{"formula": "LaCu2Ag", "sg": "R-3m", "xc": "DFT (r2SCAN)", "number of 4d electrons per silver atom in filled states": 9.8, "centre of gravity of the occupied Ag 4d states with respect to the Fermi energy [eV]": -5.23}
{"formula": "Ca2Pd6Bi", "sg": "C2/m", "xc": "DFT (r2SCAN)", "number of 4d electrons per palladium atom in filled states": 9.4, "centre of gravity of the occupied Pd 4d states with respect to the Fermi energy [eV]": -2.72, "number of 6s electrons per bismuth atom in filled states": 1.7, "centre of gravity of the occupied Bi 6s states with respect to the Fermi energy [eV]": -11.87, "number of 6p electrons per bismuth atom in filled states": 3.4, "centre of gravity of the occupied Bi 6p states with respect to the Fermi energy [eV]": -4.03}
{"formula": "Cu4AgBi", "sg": "F-43m", "xc": "DFT (r2SCAN)", "number of 6p electrons per bismuth atom in filled states": 3.7, "centre of gravity of the occupied Bi 6p states with respect to the Fermi energy [eV]": -3.96}
{"formula": "barium zirconium oxide (BaZrO3)", "sg": "Imma", "xc": "DFT (r2SCAN)", "number of 5p electrons per barium atom in filled states": 5.9, "band center ε_5p − E_VBM of occupied Ba states [eV]": -10.62, "number of 4d electrons per zirconium atom in filled states": 1.8, "band center ε_4d − E_VBM of occupied Zr states [eV]": -2.70, "number of 2p electrons per oxygen atom in filled states": 5.1, "band center ε_2p − E_VBM of occupied O states [eV]": -1.65}